Calculated properties

formula	symmetry	theory	energy relative to the composition-weighted average of LaSb and LaAs in their Fm-3m forms [meV/atom]
La2SbAs	P4/mmm	DFT-LDA	46.39